rhombohedral yttrium sesquioxide (No. 167) | r²SCAN | average sound velocity vm 4.01 km s⁻¹ | fastest elastic wave speed in any crystal direction 7.30 km s⁻¹ | slowest speed of sound in any crystal direction 3.40 km s⁻¹ | polycrystalline specific acoustic impedance ρv_L 34.9 MRayl | minimum lattice thermal conductivity at 300 K (Cahill model) 1.09 W m-1 K-1
trigonal MgBe2V2O8 (No. 147) | r²SCAN | average sound velocity vm 4.73 km s⁻¹ | fastest elastic wave speed in any crystal direction 8.33 km s⁻¹ | slowest speed of sound in any crystal direction 3.53 km s⁻¹ | polycrystalline specific acoustic impedance ρv_L 24.7 MRayl | minimum lattice thermal conductivity at 300 K (Cahill model) 1.40 W m-1 K-1
BaAg2S2 (P-3m1) | r²SCAN | average sound velocity vm 2.05 km s⁻¹ | fastest elastic wave speed in any crystal direction 4.07 km s⁻¹ | slowest speed of sound in any crystal direction 1.45 km s⁻¹ | polycrystalline specific acoustic impedance ρv_L 21.7 MRayl | minimum lattice thermal conductivity at 300 K (Cahill model) 0.48 W m-1 K-1
hexagonal GaRhO3 (No. 194) | r²SCAN | average sound velocity vm 4.32 km s⁻¹ | fastest elastic wave speed in any crystal direction 7.70 km s⁻¹ | slowest speed of sound in any crystal direction 3.72 km s⁻¹ | polycrystalline specific acoustic impedance ρv_L 51.3 MRayl | minimum lattice thermal conductivity at 300 K (Cahill model) 1.37 W m-1 K-1